Computed values

crystal; symmetry; case; functional; energy of substitution [eV]
tetragonal HfTaB2; P4/mmm; substitutional nitrogen impurity at the boron site (N_B) (next to 4 Hf and 2 Ta), site fraction 1/16; PET-MAD-S 1.6 (machine-learned potential); -3.01